First-principles data

Lu6ZnInC2 (P4/mmm) by DFT (PBEsol) => cell parameter a 4.699 Å, c-axis lattice parameter 9.424 Å, ρ$_{calc}$ 10.01 g/cm3, average nearest-neighbor distance 2.545 Å, shortest In–X distance (X in the first shell) 3.323 Å, longest center-to-vertex distance in the In coordination polyhedron 3.343 Å
h-BN (P63/mmc), +1.2% biaxial strain in the (0001) plane by vdW-DF-cx => strain energy E$_{s}$ 8.452 meV atom⁻¹, average of the two in-plane principal stresses (tension taken as positive) 12.70 GPa
Ca2TiSnO6 (Pmm2) by rigid-ion Morse (force field) (remark: doubtful: the cell is unstable against strain in DFT) => G$_{VRH}$ 99.32 GPa, E$_{Hill}$ 248.6 GPa, Poisson's ratio from the Hill-averaged bulk and shear moduli 0.251, polycrystalline longitudinal sound velocity 8.003 km s⁻¹, transverse sound velocity v$_{t}$ of the polycrystalline aggregate 4.612 km s⁻¹, Θ$_{D}$ (elastic) 662.5 K
chalcopyrite AlAgSe$_{2}$ (#122), +1.5% biaxial strain in the (110) plane by DFT (PBE) => perpendicular strain ε$_{⊥}$ along the (110) normal -1.325 %